Computed values

The (11-20) surface of InGaS3 (R3c) (12.7 Å film) was studied in WC (remark: doubtful: the cells may differ in a second way, such as a distortion that only some of them made, so their differences needn't come from the stated change), where its electron affinity equals 5.23 eV.